Calculated properties

- ferrous niobate (C2/m, #12), (001) surface plane, 6.0 Å film: HISS (remark: doubtful: it includes the strain energy of another functional's geometry) E_surf 1.11 J m-2
- TiTaW (P3m1, #156), (11-20) surface plane, 11.3 Å film: EAM (force field) E_surf 1.90 J m-2
- AlB2-type uranium disilicide, (11-20) surface plane, 10.0 Å film: HSE06 (remark: doubtful: it includes the strain energy of another functional's geometry) E_surf 0.77 J m-2
- CaAg2TeSe4 (Imma, #74), (110) surface plane, 5.7 Å film: r2SCAN+rVV10 (remark: doubtful: it includes the strain energy of another functional's geometry) E_surf 0.35 J m-2
- thallium hexafluorogermanate (Fm-3m, #225), (110) surface plane, 6.0 Å film: PET-MAD-S 1.6 (machine-learned potential) E_surf 0.19 J m-2
- Sc4GeS3 (I4/mmm, #139), (100) surface plane, 10.5 Å film: SevenNet-0 (machine-learned potential) E_surf 0.49 J m-2
- NaAsS2 (C2/c, #15), (001) surface plane, 11.0 Å film: rev-vdW-DF2 (remark: doubtful: it includes the strain energy of another functional's geometry) E_surf 0.27 J m-2
- PtNiF2 (R-3m, #166), (11-20) surface plane, 8.4 Å film: mBEEF (remark: doubtful: it includes the strain energy of another functional's geometry) E_surf 0.43 J m-2
- Au2In (I4/mcm, #140), (101) surface plane, 11.4 Å film: HSE06 (remark: doubtful: it includes the strain energy of another functional's geometry) E_surf 0.74 J m-2
- CrRu3 (Pmmn, #59), (001) surface plane, 4.6 Å film: r2SCAN+rVV10 E_surf 3.14 J m-2
- Sc2Co2Zn (Immm, #71), (100) surface plane, 7.9 Å film: PET-OMat-S (machine-learned potential) E_surf 1.49 J m-2
- Ta5Ru6Cu (Immm, #71), (001) surface plane, 6.6 Å film: PBEsol E_surf 2.81 J m-2
- LaSnSe (P4/nmm, #129), (100) surface plane, 16.7 Å film: r²SCAN E_surf 0.90 J m-2
- Ti6Pb2O (P-3m1, #164), (10-10) surface plane, 20.6 Å film: vdW-DF2 (remark: doubtful: it includes the strain energy of another functional's geometry) E_surf 0.87 J m-2
- Ba3In2Ge2 (Immm, #71), (100) surface plane, 11.2 Å film: WC (remark: doubtful: it includes the strain energy of another functional's geometry) E_surf 0.83 J m-2
- Ge3SeTe2 (P3m1), (11-20) surface, 8.2 Å film: r²SCAN E_surf 0.26 J m-2
- Hf3Ir2RhAl3 (P-62m, #189), (10-10) surface plane, 18.6 Å film: PBEsol E_surf 2.42 J m-2
- Cu2SiSe4 (I-42m), (101) surface, 14.2 Å film: PBEsol E_surf 0.34 J m-2
- CaAl2Se4 (I422, #97), (100) surface plane, 11.2 Å film: WC (remark: doubtful: it includes the strain energy of another functional's geometry) E_surf 0.21 J m-2
- RbAg3Te2 (C2/m, #12), (110) surface plane, 13.0 Å film: rev-vdW-DF2 (remark: doubtful: it includes the strain energy of another functional's geometry) E_surf 0.38 J m-2
- BaGaAlTe4 (P4/nbm, #125), (100) surface plane, 12.6 Å film: r²SCAN E_surf 0.22 J m-2
- TiRu2Ni3Al4 (P4mm, #99), (110) surface plane, 8.4 Å film: MS-B86bl (remark: doubtful: it includes the strain energy of another functional's geometry) E_surf 2.03 J m-2
- HfZr2Ag (P4/mmm, #123), (110) surface plane, 8.9 Å film: SevenNet-0 (machine-learned potential) E_surf 1.35 J m-2
- Sr2Ni3 (Immm), (100) surface, 6.3 Å film: PBEsol E_surf 0.98 J m-2